Calculated properties

crystal	space group	case	method	remark	result
α-cristobalite SiO2(101) with 4.9 single silanols per nm²	-	Hf atom (in C6H15HfN2; bonded to 2 N and C, and to 2 O of the surface) of the adsorbed product of the step O-Hf(NEtMe)3* → O-Hf(NEtMe)(NMeCHMe)* + HNEtMe (earlier: Hf(NEtMe)4 binds at O-H and loses NEtMe as HNEtMe), coverage 0.61 per nm²	r²SCAN on r²SCAN+rVV10 geometries	the product may have lower forms	Bader atomic charge q(Hf) in the electronic ground state 2.33 e; Bader atomic charge q(Hf) in the core-hole final state, hole charge counted 2.36 e; increase in the adsorbate's Bader electron population with the core hole (an overestimate of the charge transfer) 0.26
(111) face of TiN with a full O adlayer, one-third H-capped, occupying the positions of the missing next N layer	-	Hf atom (in C6H18HfN3; bonded to 3 N, and to O of the surface) of the adsorbed product of the step O-H* + Hf(NMe2)4 → O-Hf(NMe2)3* + HNMe2, coverage 1.08 per nm²	r²SCAN on r²SCAN+rVV10 geometries	an idealized termination; the product may have lower forms	Bader atomic charge q(Hf) in the electronic ground state 2.36 e
Cu	Fm-3m	Hf on Cu's site at the extrinsic stacking fault on (111)	r2SCAN	-	hafnium Bader net charge at the nearest site to the fault plane 1.55 e; nearest-neighbour distance of Hf at the site closest to the fault plane 2.608 Å; QTAIM charge of Hf at a site remote from the fault 1.55 e; d_NN(Hf) far from the fault 2.607 Å; V_rel (far from the fault) 10.8 Å^3
monoclinic HfO2	P21/c, no. 14	Pb substituting for Hf, charge -2	r2SCAN	-	Q_Hf (Bader, single atom at r = 3.6 Å from the defect centre) 2.64 e; Q_O (Bader, single atom at r = 3.6 Å from the defect centre) -1.29 e; Q_Hf (Bader, single atom at r = 4.0 Å from the defect centre) 2.62 e; Q_O (Bader, single atom at r = 4.6 Å from the defect centre) -1.35 e
one Hf atom on free-standing monolayer 1H-MoS2 with two S vacancies, one in each face and as close as they can be	-	where it lands	r²SCAN+rVV10	-	net atomic charge of Hf from Bader analysis 1.33 e; site-projected moment of Hf (Hirshfeld scheme) 0.00 Bohr magnetons; total magnetic moment 0 Bohr magnetons; nearest-neighbour Hf–Mo distance 2.64 Å
HfZrO4	Pc	vacancy of O next to a vacancy of Zr, polar orthorhombic phase, Hf and Zr in alternate (001) planes, charge -2, on the O site with 2 Zr at 2.04 to 2.16 Å and 1 Hf at 2.13 Å	r2SCAN	-	Q_Hf (Bader, single atom at r = 3.5 Å from the defect centre) 2.64 e; Q_Zr (Bader, single atom at r = 3.5 Å from the defect centre) 2.63 e; Q_O (Bader, single atom at r = 3.8 Å from the defect centre) -1.36 e; Q_Hf (Bader, single atom at r = 4.0 Å from the defect centre) 2.63 e
p(2×1)-O/Mo(110) (0.5 ML, threefold hollow)	-	Hf atom (in C9H17HfN2; bonded to 2 N and 5 C, and to 2 O of the surface) of reacted HfCp(NMe2)3 (split into C9H17HfN2 (on Mo and O) and C2H6N (on Mo)), coverage 0.89 per nm²	r²SCAN on r²SCAN+rVV10 geometries	other products may be lower	Bader atomic charge q(Hf) in the electronic ground state 2.32 e; Bader atomic charge q(Hf) in the core-hole final state, hole charge counted 2.19 e; increase in the adsorbate's Bader electron population with the core hole (an overestimate of the charge transfer) 0.79
surface-hydroxylated m-ZrO2(-111) (4.5 OH_br/nm²)	-	Hf atom (in C9H24HfN3; bonded to 3 N, and to 2 O of the surface) of the adsorbed product of the step O-H* + Hf(NEtMe)4 → O-Hf(NEtMe)3* + HNEtMe, coverage 0.75 per nm²	r²SCAN on r²SCAN+rVV10 geometries	the product may have lower forms	Bader atomic charge q(Hf) in the electronic ground state 2.42 e; Bader atomic charge q(Hf) in the core-hole final state, hole charge counted 2.46 e; increase in the adsorbate's Bader electron population with the core hole (an overestimate of the charge transfer) 0.37